DFT results

Calculations on the band of the up-and-down vibration of H bonded to three Ru (one mode per cell) at the reacting site before the step Br* + H* → HBr (earlier: HBr dissociates at a bond to H) on bare (0001)-oriented Ru (A_cell = 1.0 nm²) with rev-vdW-DF2 (remark: such values missed their lab check in r2SCAN+rVV10) yield a harmonic wavenumber of 1117 cm-1.
Calculations on a theta-Al2O3 (001) slab model (space group C2/m, 6 cation layers, no substrate) (orientation referred to a 11.8 Å × 2.9 Å × 5.6 Å cell, in-plane strain ε_xx = ε_yy = +2%, uncovered faces) with r2SCAN+rVV10 (remark: not checked against measurements; the k-mesh can miss a band edge) yield an E_vac − E_CBM(bulk) averaged over both faces of 4.42 eV.
With r2SCAN with HSE06 band edges, we obtain for C on N's site in Si2ON2 (space group Cmc21) (remark: the carriers may be the host's own; a charge may not be stable; the host's gap may be too narrow; this method missed its lab check) a (1+/0) donor level above the valence band of 0.34 eV and a donor ionization energy (1+/0) of 6.27 eV.
Calculations on substitutional defect O_Cl in an unsupported BiOCl sheet one monolayer thick with r2SCAN+rVV10 (remark: the same atoms are lower as another defect; such values missed their lab check) yield a (2+/1+) double donor level above the valence band of 0.07 eV, a (2+/1+) double donor level below the conduction band of 3.13 eV, a charge-state transition energy E(+2/+1) on the absolute vacuum scale of -7.64 eV, a (1+/0) donor level above the valence band of 0.24 eV, a donor ionization energy (1+/0) of 2.96 eV and a charge-state transition energy E(+1/0) on the absolute vacuum scale of -7.47 eV.
Calculations on the C_N–C_Si pair in beta-Si3N4 (charge +1, on the N site with 3 Si at 1.73 Å, atom: C with 1 C at 1.68 Å, 1 N at 1.82 Å and 2 Si at 1.93 Å, part of the defect) with HSE06 ΔSCF on r2SCAN geometries (remark: such values missed their lab check) yield a C 1s XPS chemical shift vs. C on the Si site (q = 0) of -3.64 eV.
Calculations on CHCHCHCHCH* → CHCHCHCHC* + H* on W(110) with rev-vdW-DF2 yield a length of the breaking C-H bond in the transition state of 1.54 Å, a magnitude of the imaginary vibrational wavenumber at the saddle point, slab kept rigid of 1024 cm-1, a net adsorbate charge at the transition state from Bader analysis of -1.85 e and a ΔE_ZPE‡ for the forward reaction of -0.07 eV.
With r2SCAN+rVV10, we obtain for the reaction Zr(HCOO)3* + F* + HCOOH(g) → Zr(HCOO)4* + HF(g) at a top Zr atom (originally bonded to 6 F) on β-ZrF4(100) (1.54 nm² cell) (remark: not checked against measurements; a state may be metastable) a ΔE of ligand uptake of 0.59 eV.
With LDA on r2SCAN+rVV10 geometries, we obtain for a wurtzite Al0.67Sc0.33N(0001) film sandwiched between two Pt(111) electrodes under short-circuit boundary conditions (8 cation planes thick, ordered alloy with zigzag chains of the rarer cation, fcc Pt strained to fit the film, abrupt single-domain model, with 1/3 H added for each outermost cation at its top interface, polarized away from the top interface) (remark: the same calculation in HSE06 missed its lab check) an electron barrier Φ_e at the interface with negative bound polarization charge of 1.68 eV, an n-type SBH (polarization into the interface) of 1.80 eV, a Schottky barrier for holes Φ_Bp (P away from the contact) of 1.14 eV and a hole injection barrier at the electrode to which the polarization points of 1.02 eV.
With HSE06, we obtain for an Au_Hf center in monoclinic HfO2 (spin state with total moment 1 μB for defect charge -2 and 0 μB for defect charge -3) (remark: it has rearranged away from the named sites; the carrier changes its orbital on the way; one vibration describes it poorly; such barriers missed their lab check, and real ones can be far lower) an electron capture barrier E_b (classical, CCD, initial charge state q = -2) of 0.17 eV and a non-radiative electron-capture barrier by Marcus theory, starting from charge state -2 of 0.01 eV.
With HSE06, we obtain for the P_Ge–Vac_Si pair in zinc blende Si0.5Ge0.5 (ordered alloy, ground-state structure in each charge state) (remark: the spin is unsure; not checked against measurements) a ΔE^f (q = -1, E_F = E_v, hydrostatic, ΔV/V_0 = -1.5%) of -154 meV, a ΔE^f (q = -1, E_F = E_v, hydrostatic, ΔV/V_0 = +1.5%) of 131 meV, an E_f(ε) − E_f(0) for charge state q = -1 with E_F at the VBM, biaxial strain ε = -2% in the (001) plane, most favorable orientation of -438 meV, an E_f(ε) − E_f(0) for charge state q = -1 with E_F at the VBM, biaxial strain ε = +2% in the (001) plane, most favorable orientation of -8 meV, a change in defect formation energy at -1% strain under uniaxial stress along [110] for charge state -1, most favorable orientation, Fermi level at the VBM of -182 meV and a change in defect formation energy at +1% strain under uniaxial stress along [110] for charge state -1, most favorable orientation, Fermi level at the VBM of -31 meV.
Calculations on the reaction butanal → C4H8O* (in which its C bonds to the surface's N) on clean TiN(100) (slab cell with a surface area of 1.16 nm²) with r2SCAN+rVV10 yield a d(C–N) of the new bond in the product of 1.50 Å.
Calculations on an O atom (neighbours Ga at 1.82 Å (which has 4 O), Ga at 1.84 Å (5 O), Ga at 1.90 Å (4 O); 2.58 Å from the defect) at interstitial H (charge -1; as H on metal; nearest metals Ga at 1.6 Å, Ga at 2.5 Å, Ga at 2.8 Å, Ga at 3.0 Å and Ga at 3.3 Å) in amorphous Ga-Zn-O with Ga:Zn = 5:1 with r2SCAN (remark: such values missed their lab check; a learned potential made the glass; usually not the lowest form at this charge) yield a ¹⁷O quadrupole coupling C_Q (eQV_zz/h) of 5.53 MHz and an EFG asymmetry parameter η of 0.34.
Calculations on H at the asymmetric 52.2° grain boundary (3 -4 0)/(2 -11 10) (Σ75) in fcc Cu (lowest arrangement found, 4.17 solute atoms per nm²) with PBEsol (remark: not checked against measurements; the solute changed the boundary's structure; may depend on the cell's size) yield an average segregation energy per solute atom (reference: most stable site in bulk Cu, negative if bound) of -0.25 eV.
With r2SCAN-D4/SMD//B3LYP-D4, we obtain for the aqueous reaction HF + H16Ge10O2 (SMILES [OH][Ge]1([OH])[GeH]2[GeH2][GeH]3[GeH2][GeH]([GeH2]2)[GeH2][GeH]1[GeH2]3) → H17FGe10O2 (SMILES [OH][Ge]([OH])([F])[GeH]1[GeH2][GeH]2[GeH2][GeH2][GeH2][GeH]([GeH2]2)[GeH2]1) (un-ionized molecules at 1 M in pure water, without explicit solvation) (remark: checked against only a few measurements; the continuum hydrates HF too weakly) a reaction free energy at 25 °C of -14.6 kJ mol⁻¹.
With RPBE ΔSCF on r2SCAN+rVV10 geometries, we obtain for a C atom (bonded to H, 2 C and Ru; C-C 1.43 Å, C-Ru 2.18 Å) of gaseous (2,4-dimethylpentadienyl)(ethylcyclopentadienyl)ruthenium (Ru(EtCp)(dmpd)) (isolated molecule) (remark: its lab check passed, but lacked some of these elements) a C 1s BE (vs. E_vac, one-point calibration to experiment) of 289.90 eV and a ΔE_B(C 1s) relative to C bound to 4 H in CH4(g) of -0.94 eV.
Calculations on NaPd3Si2 (space group Imm2, no. 44) (r²SCAN geometry, c < a < b setting) with LAK yield a ballistic conductance per unit area across the (001) plane of 0.225 ×10¹⁵ S/m², a ballistic conductance per unit area across the (100) plane of 0.209 ×10¹⁵ S/m², a ballistic conductance per unit area across the (010) plane of 0.245 ×10¹⁵ S/m², a ballistic conductance per unit area across the (110) plane of 0.237 ×10¹⁵ S/m², a ballistic conductance per unit area across the (101) plane of 0.235 ×10¹⁵ S/m² and a ballistic conductance per unit area across the (011) plane of 0.235 ×10¹⁵ S/m².
Calculations on gas-phase ligand exchange between GaF3 and AlH3 to form GaHF2 and AlH2F with CCSD(T)//ωB97X-D3(BJ) (remark: not checked against measurements) yield a ΔH_rxn at 298 K of -136.0 kJ mol⁻¹.
Calculations on an O-O dimer formed by self-trapped holes (peroxide, defect charge +2) in an amorphous oxide with cation ratio In:Ga:Zn = 2:3:1 (on atoms within a few Å of an O site at the top of the valence band, originally bonded to Ga at 1.86 Å, Zn at 1.88 Å, In at 2.06 Å, Fermi level at the conduction band minimum, against the perfect film) with r2SCAN (remark: a learned potential made the glass; not checked against measurements, and a related check on crystals missed; one site in one model; includes a lasting rearrangement of the glass; the holes would rather be in the valence band) yield an energy required to form the defect in charge state +2 of 3.50 eV.
Calculations on O-vacancy defect in a-In-Ga-Zn-O of metal composition In:Ga:Zn = 1:4:1 (atomic) (realization no. 5 of the 174-atom cell) with HSE06 + transition-state theory with r2SCAN prefactors (remark: a learned potential made the glass; not checked against measurements) yield a log10 of the defect diffusion coefficient in cm²/s for charge state +2 at 100 °C of -20.6, a log10 of the defect diffusion coefficient in cm²/s for charge state +2 at 200 °C of -16.4, a log10 of the defect diffusion coefficient in cm²/s for charge state +2 at 300 °C of -13.8 and a log10 of the defect diffusion coefficient in cm²/s for charge state +2 at 400 °C of -12.0.
With DLPNO-CCSD(T)/CBS//B3LYP-D4 plus ωB97M-V/SMD solvation, we obtain for the breaking of the silicon-silicon bond in SiH2(OH)-SiH3 (a molecular model of silicon) by liquid water (direct mechanism in pure water, no adduct, 3 extra explicit H2O) (remark: this method missed its lab check; in ωB97M-V/SMD it lies below a neighboring minimum, so is no barrier from that side) a Gibbs free energy of TS2 (2 H transfers) relative to the separated reactants at 25 °C of 88.7 kJ mol⁻¹.
Calculations on Hf0.5Zr0.5O2 in the polar orthorhombic Pca2_1 phase (in-plane lattice fixed to the polar phase's (111) plane at +1% biaxial strain, most stable orientation of this phase, one Hf16Zr16O64 special quasirandom structure) with r2SCAN+rVV10 yield a mean net Bader charge of Hf of 2.73 e, a mean net Bader charge of Zr of 2.69 e and a mean net Bader charge of O of -1.36 e.
Calculations on the reaction Ir(CH3C(O)CC(CH3)O)(CO)2* → Ir(CO)2* + CH3C(O)CC(CH3)O* on Ir(211) with harmonic transition-state theory on r2SCAN+rVV10//rev-vdW-DF2 (remark: the same calculation in rev-vdW-DF2 missed its lab check on barriers) yield a log10 k_f(200 °C) in s⁻¹ of 8.2, a log10 k_f(300 °C) in s⁻¹ of 9.0, a log10 k_f(400 °C) in s⁻¹ of 9.5 and a log₁₀(k_−1/s⁻¹), reverse step, per site with θ = 1 for each reacting adsorbate, T = 300 °C of 3.4.
With HSE06, we obtain for Pca2₁ HfO2 with 3.12% C on the cation sites (cell and ions relaxed to zero stress, single Hf31CO64 SQS cell) (remark: not checked against measurements) a unit-cell edge length a of 5.246 Å, a cell length b of 5.041 Å and a cell length c of 5.064 Å.
With CCSD(T)//ωB97X-D3(BJ), we obtain for the gas-phase dissociative ionization e⁻ + Ir(C4H6) → Ir + 1,3-C4H6⁺ + 2 e⁻ (ligand: butadiene) (remark: not checked against measurements; some of this molecule's thresholds have a large triples correction; includes a large, rough spin-orbit shift) a 0 K thermochemical limit for the reaction of 11.31 eV.
With ωB97X-D3(BJ), we obtain for gaseous GaBr⁻ (doublet, anion of: gallium monobromide) a Hirshfeld partial charge on gallium of -0.49 e, a Hirshfeld partial charge on bromine of -0.51 e, a Hirshfeld spin population on the Ga atom of 0.93 and a Hirshfeld spin population on the Br atom of 0.07.
Calculations on the gas-phase reaction PH2(OSiMe3) → PH + SiMe3(OH) with transition-state theory on ωB97M(2)//PBE0-D3(BJ) (remark: not checked against measurements; the products need a change of spin) yield a log10 of the HPL rate constant k∞ in s⁻¹ at 200 °C of -16.8, a log10 of the HPL rate constant k∞ in s⁻¹ at 300 °C of -11.5 and a log10 of the HPL rate constant k∞ in s⁻¹ at 400 °C of -7.7.
Calculations on a self-supporting film (orientation (100), thickness 2.37 nm) of Mo (space group Im-3m, no. 229) (number of atomic layers: 15, T: 300 K, transport axis: [011]) with PBEsol on rescaled r2SCAN geometries (remark: not checked against measurements) yield a ballistic conductance per unit width of 25.7 G₀/nm, a ballistic conductance normalised to cross-sectional area of 0.848 ×10¹⁵ S/m², a (G_bal/A)/(G_bal/A)_bulk of 0.687 and an electrical conductivity normalized to the bulk value for the same constant relaxation time of 0.420.
Calculations on the reaction Ga-O + H2 → Ga-H + H-O of one molecule with one Ga-O bond in glassy InGaZnO4 (at one 1.86 Å bond picked as typical, with the attacked Ga bonded to 4 O, and the leaving O to 2 Ga, 1 Zn and 1 In at angles of 83°, 98° and 116° to the bond) with rev-vdW-DF2 on r2SCAN+rVV10 geometries (remark: barely checked against measurements; a learned potential made the glass; other bonds change too; probably about 0.2 eV too low, to judge by coupled cluster on molecules; the search is unsure in glasses with a metal; reducing the cations instead may be far more favourable; the attacked bond doesn't fully break) yield a reaction barrier measured from the free molecule and the empty glass of 2.10 eV and a ΔE‡ relative to the molecule's lowest minimum beside the bond of 1.06 eV.
With optB88-vdW//rev-vdW-DF2, we obtain for CH2CO* on the Si-terminated RhSi(011) surface (MnP structure type, axes b < a < c) (remark: the same calculation in rev-vdW-DF2 missed its lab check on binding energies) a G_ads (harmonic), 10 Pa, 200 °C of -0.22 eV, a G_ads (harmonic), 10 Pa, 300 °C of 0.06 eV and a G_ads (harmonic), 10 Pa, 400 °C of 0.34 eV.
With LAK on r2SCAN geometries, we obtain for an O atom (bonded to 2 In and 2 Zn; 2.46 Å from the defect) (the higher in coupling of 2 such) at interstitial H (charge -1; as H on metal; nearest metals In at 1.8 Å, Zn at 1.8 Å, In at 2.8 Å, Zn at 2.8 Å and Zn at 3.0 Å) in amorphous In-Ga-Zn oxide (In:Ga:Zn = 3:1:2) (remark: such values missed their lab check; a learned potential made the glass; usually not the lowest form at this charge; includes a lasting rearrangement of the glass) a ¹⁷O quadrupole coupling C_Q (eQV_zz/h) of 3.22 MHz.
Calculations on gaseous Cr(CO)6 with ωB97M-V//PBE0-D3(BJ) yield a multiplicity (2S + 1) of the ground state of 1.
Calculations on Ti2Be17 (space group R-3m) (r2SCAN structure) with r2SCAN + Boltzmann transport with a constant relaxation time (remark: this method missed its lab check on Hall coefficients for a constant mean free path) yield an ordinary low-field Hall coefficient R_H for B ∥ a at 295 K (negative for electrons) of 3.73 ×10⁻¹⁰ m³/C, an ordinary part of the weak-field Hall coefficient at 295 K for H//c (R_H < 0 if electron-like) of 1.04 ×10⁻¹⁰ m³/C and a direction-averaged initial slope dρ_H/dB of the ordinary Hall resistivity at 295 K (negative if electron-like) of 2.83 ×10⁻¹⁰ m³/C.